{"compound": "Ti2InB", "space_group": "P63/mmc", "method": "r2SCAN", "stiffness matrix element C33 [GPa]": 215.1, "stiffness matrix element C44 [GPa]": 69.54, "VRH Poisson's ratio": 0.225, "longitudinal sound speed in the polycrystalline material [km s⁻¹]": 6.088, "vt (polycrystal) [km s⁻¹]": 3.625, "elastic-constant Debye temperature TD [K]": 472.1}
{"compound": "ScPtSb", "space_group": "F-43m", "system": "on the lattice of ScNiSb", "method": "GW (G0W0 from PBEsol)", "theoretical electronic band gap [eV]": 1.01}